Calculated properties

Li2CdGeSe2Te2 (space group Fmm2), +2% biaxial strain in the (010) plane / LDA / V/N 26.6 Å³ per atom